First-principles data

1. Al2Te2BrI [Cm]: HSE06+D3(BJ) calculated widest band gap in the vicinity of the Fermi level 2.591 eV, calculated HOMO-LUMO gap 2.591 eV
2. Ba3Cu4P4 [P-3m1, no. 164], neutral P monovacancy (4-fold site), 33 atoms/cell: SOGGA N(E) within ~0.4 eV of EF 0.337 states/eV per atom
3. ScSb3Se4Te2 [Pm, no. 6], free-standing 2D crystal, 2 monolayers: LDA (remark: doubtful) IP 4.16 eV
4. Mg3Pb4Se7 [C2/m, no. 12], (1 1 0) surface, 8.0 Å thick: r2SCAN IP 5.23 eV
5. RbBrF2 [R-3m, no. 166], (11-20) surface, 9.1 Å thick: optB88-vdW calculated direct gap Eg,dir 3.052 eV
6. HfSeH2 [R-3m, no. 166], free-standing 2D crystal, 3 monolayers: PBEsol electron affinity χ 4.77 eV
7. CsCaI3 [Cmcm, no. 63], Br substituting for I (5-fold site), sublattice concentration 1/18: r2SCAN+D3(BJ) (remark: doubtful: it includes the strain energy of another functional's geometry) substitutional energy -0.49 eV
8. Zr4CoRu3Si4 [P-1]: PBEsol (remark: doubtful: it relaxed to a cell whose proportions differ from the given one's by over 8%) volume per atom 15.5 Å³ per atom
9. Rb2H2Te [C2/c, no. 15]: PBEsol volume per atom 29.8 Å³ per atom
10. rhombohedral BiAlO3 [R3c]: PBEsol volume per atom 11.0 Å³ per atom
11. Pb4AsI5 [P-1, no. 2], neutral Pb monovacancy (next to 1 As and 5 I), 30 atoms/cell: LDA (remark: doubtful) total magnetic moment per cell 0.434 μ_B, largest atomic spin magnetic moment 0.143 μ_B
12. SnGeSi10 [Pmm2, no. 25], P substituting for Si (site 8 of 10), sublattice concentration 1/20: MACE-MPA-0 (machine-learned potential) substitutional energy -0.32 eV
13. MgScZn3 [Cmcm], (001) surface, 6.5 Å film: PBEsol (remark: doubtful) N(E) within ~0.2 eV of EF 0.789 states/eV per atom
14. Cu2Sb3 [R-3c]: r2SCAN formation energy per atom 0.11 eV atom⁻¹
15. TiRu3Al2, (010) thin film, approx. thickness: 13 Å, orientation: {110} (parent cubic basis), substitution: Ge for outermost Al: r2SCAN work function Φ 4.63 eV
16. Mg2Au3Ag3Hg [Cm, no. 8]: PBEsol volume per atom 17.3 Å³ per atom